DFT results

We ran r2SCAN on Ge-site-doped SiGe (F-43m) with 8.7×10²⁰ Al atoms per cm³ (3.7% of that sublattice) (ordered alloy, periodically repeated neutral dopants, lattice constants fixed at the undoped r2SCAN values, no SOC) (remark: not checked against measurements) and found that its conduction valley offset ΔE$_L$ from the band edge (undoped host) is 0.421 eV and its change with doping in the height of the L valley above the conduction band edge is 0.014 eV.

We ran r2SCAN on As-site-doped GaAs (F-43m) with 6.9×10²⁰ Te atoms per cm³ (3.12% of that sublattice) (periodic neutral impurities, r2SCAN lattice of the undoped host, spin-orbit coupling neglected) (remark: not checked against measurements) and found that its conduction valley offset ΔE$_L$ from the band edge (undoped host) is 0.409 eV and its change with doping in the height of the L valley above the conduction band edge is -0.018 eV.

We ran r2SCAN on As-site-doped GaAs (F-43m) with 8.1×10²⁰ S atoms per cm³ (3.7% of that sublattice) (periodic neutral impurities, r2SCAN lattice of the undoped host, spin-orbit coupling neglected) (remark: not checked against measurements) and found that its conduction valley offset ΔE$_L$ from the band edge (undoped host) is 0.410 eV and its change with doping in the height of the L valley above the conduction band edge is 0.102 eV.

When Si-site-doped SiGe (F-43m) with 2.2×10²⁰ B atoms per cm³ (0.926% of that sublattice) (ordered alloy, periodically repeated neutral dopants, lattice constants fixed at the undoped r2SCAN values, no SOC) is calculated with TASK on r2SCAN geometries (remark: not checked against measurements), the conduction valley offset ΔE$_L$ from the band edge (undoped host) is 0.541 eV and the change with doping in the height of the L valley above the conduction band edge is -0.011 eV.

We ran r2SCAN on Ge-site-doped SiGe (F-43m) with 3.7×10²⁰ N atoms per cm³ (1.56% of that sublattice) (long-range-ordered alloy, periodic impurities in the neutral charge state, lattice vectors from r2SCAN before doping, defect point group 3m, SOC off) (remark: not checked against measurements) and found that its conduction valley offset ΔE$_L$ from the band edge (undoped host) is 0.421 eV.

We ran TASK on r2SCAN geometries on GaAs (F-43m) with Te on 1.56% of the As sites (3.4×10²⁰ cm⁻³) (periodic array of neutral dopants, at the undoped r2SCAN lattice, no spin-orbit coupling) (remark: not checked against measurements) and found that its conduction valley offset ΔE$_L$ from the band edge (undoped host) is 0.338 eV and its change with doping in the height of the L valley above the conduction band edge is -0.013 eV.

When Si-site-doped SiGe (F-43m) with 2.2×10²⁰ Sb atoms per cm³ (0.926% of that sublattice) (ordered alloy, periodically repeated neutral dopants, lattice constants fixed at the undoped r2SCAN values, no SOC) is calculated with r2SCAN (remark: not checked against measurements), the conduction valley offset ΔE$_L$ from the band edge (undoped host) is 0.421 eV and the change with doping in the height of the L valley above the conduction band edge is 0.012 eV.

We ran TASK on r2SCAN geometries on Ge-site-doped SiGe (F-43m) with 8.7×10²⁰ Sn atoms per cm³ (3.7% of that sublattice) (ordered alloy, periodically repeated neutral dopants, lattice constants fixed at the undoped r2SCAN values, no SOC) (remark: not checked against measurements) and found that its conduction valley offset ΔE$_L$ from the band edge (undoped host) is 0.541 eV and its change with doping in the height of the L valley above the conduction band edge is 0.014 eV.

We ran r2SCAN on Si-site-doped SiGe (F-43m) with 8.7×10²⁰ In atoms per cm³ (3.7% of that sublattice) (ordered alloy, periodically repeated neutral dopants, lattice constants fixed at the undoped r2SCAN values, no SOC) (remark: not checked against measurements) and found that its conduction valley offset ΔE$_L$ from the band edge (undoped host) is 0.421 eV and its change with doping in the height of the L valley above the conduction band edge is 0.006 eV.

When GaAs (F-43m) with Mg on 1.56% of the Ga sites (3.4×10²⁰ cm⁻³) (periodic array of neutral dopants, at the undoped r2SCAN lattice, no spin-orbit coupling) is calculated with r2SCAN (remark: not checked against measurements), the conduction valley offset ΔE$_L$ from the band edge (undoped host) is 0.410 eV and the change with doping in the height of the L valley above the conduction band edge is -0.006 eV.

We ran r2SCAN on Ge-site-doped SiGe (F-43m) with 2.2×10²⁰ Sb atoms per cm³ (0.926% of that sublattice) (ordered alloy, periodically repeated neutral dopants, lattice constants fixed at the undoped r2SCAN values, no SOC) (remark: not checked against measurements) and found that its conduction valley offset ΔE$_L$ from the band edge (undoped host) is 0.421 eV and its change with doping in the height of the L valley above the conduction band edge is 0.009 eV.

We ran r2SCAN on Si-site-doped SiGe (F-43m) with 3.7×10²⁰ Al atoms per cm³ (1.56% of that sublattice) (ordered alloy, periodically repeated neutral dopants, lattice constants fixed at the undoped r2SCAN values, no SOC) (remark: not checked against measurements) and found that its conduction valley offset ΔE$_L$ from the band edge (undoped host) is 0.421 eV and its change with doping in the height of the L valley above the conduction band edge is 0.000 eV.

When Si-site-doped SiGe (F-43m) with 3.7×10²⁰ Ga atoms per cm³ (1.56% of that sublattice) (ordered alloy, periodically repeated neutral dopants, lattice constants fixed at the undoped r2SCAN values, no SOC) is calculated with r2SCAN (remark: not checked against measurements), the conduction valley offset ΔE$_L$ from the band edge (undoped host) is 0.421 eV and the change with doping in the height of the L valley above the conduction band edge is -0.003 eV.

We ran LAK on r2SCAN geometries on SiGe (F-43m) with B on 3.12% of the Si sites (7.3×10²⁰ cm⁻³) (ordered alloy, periodic array of neutral dopants, at the undoped r2SCAN lattice, no spin-orbit coupling) (remark: not checked against measurements) and found that its conduction valley offset ΔE$_L$ from the band edge (undoped host) is 0.451 eV and its change with doping in the height of the L valley above the conduction band edge is -0.028 eV.

We ran TASK on r2SCAN geometries on As-site-doped GaAs (F-43m) with 3.4×10²⁰ O atoms per cm³ (1.56% of that sublattice) (periodic neutral impurities, r2SCAN lattice of the undoped host, spin-orbit coupling neglected) (remark: not checked against measurements) and found that its conduction valley offset ΔE$_L$ from the band edge (undoped host) is 0.338 eV.

We ran TASK on r2SCAN geometries on GaAs (F-43m) with Sn on 3.7% of the Ga sites (8.1×10²⁰ cm⁻³) (periodic array of neutral dopants, at the undoped r2SCAN lattice, no spin-orbit coupling) (remark: not checked against measurements) and found that its conduction valley offset ΔE$_L$ from the band edge (undoped host) is 0.337 eV and its change with doping in the height of the L valley above the conduction band edge is 0.013 eV.

When SiGe (F-43m) at 6.25% P occupancy of the Si site (1.5×10²¹ P atoms per cm³) (ordered alloy, periodically repeated neutral dopants, lattice constants fixed at the undoped r2SCAN values, no SOC) is calculated with r2SCAN (remark: not checked against measurements), the conduction valley offset ΔE$_L$ from the band edge (undoped host) is 0.421 eV and the change with doping in the height of the L valley above the conduction band edge is -0.047 eV.

When SiGe (F-43m) with Sn on 0.926% of the Ge sites (2.2×10²⁰ cm⁻³) (ordered alloy, periodic array of neutral dopants, at the undoped r2SCAN lattice, no spin-orbit coupling) is calculated with LAK on r2SCAN geometries (remark: not checked against measurements), the conduction valley offset ΔE$_L$ from the band edge (undoped host) is 0.451 eV and the change with doping in the height of the L valley above the conduction band edge is -0.002 eV.

When Ge-site-doped SiGe (F-43m) with 8.7×10²⁰ Ga atoms per cm³ (3.7% of that sublattice) (ordered alloy, periodically repeated neutral dopants, lattice constants fixed at the undoped r2SCAN values, no SOC) is calculated with r2SCAN (remark: not checked against measurements), the conduction valley offset ΔE$_L$ from the band edge (undoped host) is 0.421 eV and the change with doping in the height of the L valley above the conduction band edge is 0.006 eV.

We ran r2SCAN on SiGe (F-43m) at 6.25% P occupancy of the Ge site (1.5×10²¹ P atoms per cm³) (ordered alloy, periodically repeated neutral dopants, lattice constants fixed at the undoped r2SCAN values, no SOC) (remark: not checked against measurements) and found that its conduction valley offset ΔE$_L$ from the band edge (undoped host) is 0.421 eV and its change with doping in the height of the L valley above the conduction band edge is -0.026 eV.

We ran r2SCAN on Si-site-doped SiGe (F-43m) with 7.3×10²⁰ In atoms per cm³ (3.12% of that sublattice) (ordered alloy, periodically repeated neutral dopants, lattice constants fixed at the undoped r2SCAN values, no SOC) (remark: not checked against measurements) and found that its conduction valley offset ΔE$_L$ from the band edge (undoped host) is 0.421 eV and its change with doping in the height of the L valley above the conduction band edge is 0.020 eV.

When GaAs (F-43m) at 6.25% B occupancy of the Ga site (1.4×10²¹ B atoms per cm³) (periodic neutral impurities, r2SCAN lattice of the undoped host, spin-orbit coupling neglected) is calculated with LAK on r2SCAN geometries (remark: not checked against measurements), the conduction valley offset ΔE$_L$ from the band edge (undoped host) is 0.276 eV and the change with doping in the height of the L valley above the conduction band edge is 0.058 eV.

We ran LAK on r2SCAN geometries on As-site-doped GaAs (F-43m) with 8.1×10²⁰ Te atoms per cm³ (3.7% of that sublattice) (periodic neutral impurities, r2SCAN lattice of the undoped host, spin-orbit coupling neglected) (remark: not checked against measurements) and found that its conduction valley offset ΔE$_L$ from the band edge (undoped host) is 0.272 eV and its change with doping in the height of the L valley above the conduction band edge is -0.022 eV.

We ran HSE06 on r2SCAN geometries on Si-site-doped SiGe (F-43m) with 8.7×10²⁰ B atoms per cm³ (3.7% of that sublattice) (ordered alloy, periodically repeated neutral dopants, lattice constants fixed at the undoped r2SCAN values, no SOC) (remark: not checked against measurements) and found that its conduction valley offset ΔE$_L$ from the band edge (undoped host) is 0.430 eV and its change with doping in the height of the L valley above the conduction band edge is -0.031 eV.

We ran LAK on r2SCAN geometries on Ge-site-doped SiGe (F-43m) with 3.7×10²⁰ Sn atoms per cm³ (1.56% of that sublattice) (ordered alloy, periodically repeated neutral dopants, lattice constants fixed at the undoped r2SCAN values, no SOC) (remark: not checked against measurements) and found that its conduction valley offset ΔE$_L$ from the band edge (undoped host) is 0.451 eV and its change with doping in the height of the L valley above the conduction band edge is -0.002 eV.

When SiGe (F-43m) at 6.25% Pb occupancy of the Ge site (1.5×10²¹ Pb atoms per cm³) (ordered alloy, periodically repeated neutral dopants, lattice constants fixed at the undoped r2SCAN values, no SOC) is calculated with r2SCAN (remark: not checked against measurements), the conduction valley offset ΔE$_L$ from the band edge (undoped host) is 0.421 eV and the change with doping in the height of the L valley above the conduction band edge is 0.026 eV.

When Ge-site-doped SiGe (F-43m) with 2.2×10²⁰ Ga atoms per cm³ (0.926% of that sublattice) (ordered alloy, periodically repeated neutral dopants, lattice constants fixed at the undoped r2SCAN values, no SOC) is calculated with TASK on r2SCAN geometries (remark: not checked against measurements), the conduction valley offset ΔE$_L$ from the band edge (undoped host) is 0.541 eV and the change with doping in the height of the L valley above the conduction band edge is 0.002 eV.

When Ga-site-doped GaAs (F-43m) with 6.9×10²⁰ Zn atoms per cm³ (3.12% of that sublattice) (periodic neutral impurities, r2SCAN lattice of the undoped host, spin-orbit coupling neglected) is calculated with HSE06 on r2SCAN geometries (remark: not checked against measurements), the conduction valley offset ΔE$_L$ from the band edge (undoped host) is 0.411 eV and the change with doping in the height of the L valley above the conduction band edge is 0.002 eV.